1. BaGe3Te4 in Pm: PET-OMat-S (machine-learned potential) (remark: without LO-TO splitting) top zone-centre optical mode 178 cm⁻¹
2. PbSiO4 in F-43m: r2SCAN meta-GGA atomic volume 24.0 Å^3/atom
3. Hf2PtSi2 (hafnium platinum silicide) in C2/m: SOGGA11 atomic volume 17.4 Å^3/atom
4. famatinite-type In0.75Ga0.25As, +3% uniaxial deformation along [001], cell otherwise fixed: PET-OMat-S (machine-learned potential) strain energy per atom 5.918 meV per atom, uniaxial stress (tension positive) 2.203 GPa